Calculated properties

crystal & symmetry & case & method & remark & result & measured \\
\hline
Zn$_{2}$CdMgO$_{4}$ & Pmm2, No. 25 & - & r2SCAN-L & - & electron band mass 0.19 m_0 & - \\
V3Mo2 & R-3m & at 6 GPa & AM05 & - & D(E) averaged from about 0.2 eV below to about 0.2 eV above E$_{F}$ 0.830 states/eV per atom & - \\
PbFe$_{3}$Ge$_{2}$ & P-6m2, No. 187 & - & HSE06 hybrid DFT & - & net magnetization 1.39 Bohr magnetons per atom & - \\
Ga$_{2}$CuLiSe$_{2}$S$_{2}$ & C2, No. 5 & -2.4% (010) biaxial strain & DFT-LDA & - & theoretical smallest valence-to-conduction band gap at the same k-point 1.211 eV & - \\
SnZn$_{2}$SiSb$_{2}$P$_{2}$ & P1, No. 1 & - & HSE06 hybrid DFT & - & volume per atom 24.8 Å3/atom & - \\
Li$_{5}$PTe & P4/mmm, No. 123 & - & PBEsol+D3(BJ) & - & theoretical E$_{gap}$ 1.05 eV & - \\
Zr3GeO8 & I-42m & +2% biaxial strain in the (110) plane, other dimensions held & rigid-ion Morse (force field) & - & E$_{strained}$ − E$_{unstrained}$ 12.92 meV/atom; average in-plane stress (σ$_{xx}$ + σ$_{yy}$)/2 (tensile > 0) 8.682 GPa & - \\
β-cristobalite SiO2 & I-42d & +0.8% biaxial strain in the (001) plane & MACE-MPA-0 (machine-learned potential) & - & E$_{strained}$ − E$_{unstrained}$ 0.283 meV/atom; average in-plane stress (σ$_{xx}$ + σ$_{yy}$)/2 (tensile > 0) 0.359 GPa & - \\
ordered Al$_{0.5}$In$_{0.5}$O & I4mm, No. 107 & +2% [110] uniaxial strain & DFT-LDA & - & relative permittivity ε$_{r}$ (electronic contribution, averaged over directions) 4.821; direction-averaged n(0) 2.196 & - \\
2H-elemental silver & - & - & GGA-PBEsol & - & theoretical E$_{gap}$ 0.00 eV & Ag (Fm-3m): band gap 0 eV (a metal, no gap) \\
Ni2RhAl & P4/mmm & - & PET-OMat-S (machine-learned potential) & without LO-TO splitting & highest-frequency Γ mode without LO–TO splitting 327 cm-1 & - \\
LiLuSeTe & P3m1 & - & DD-PBE0 & - & theoretical smallest valence-to-conduction band gap at the same k-point 3.640 eV & - \\